low-density amorphous structure of InGaZnO$_4$ at 5.53 grams per cubic centimetre, O atom (neighbours Zn at 1.91 Å (which has 4 O), Zn at 2.04 Å (5 O), Zn at 2.06 Å (4 O), In at 2.14 Å (6 O)), melt-quench model no. 1, without defects, 1 eV smearing, energy calibration from the experimental ZnO peak position | LAK with a full core hole on r²SCAN geometries (remark: not checked against measurements; a learned potential made the glass) | O K-edge absorption cross section at the 1st of 4 peaks: 1.24 Mb | cross section at the 2nd of 4 maxima in the O K-edge NEXAFS: 0.62 Mb | absolute height of the 3rd of 4 oxygen K-edge absorption peaks: 0.48 Mb | photoabsorption cross-section σ at O K-edge peak 4 of 4: 0.37 Mb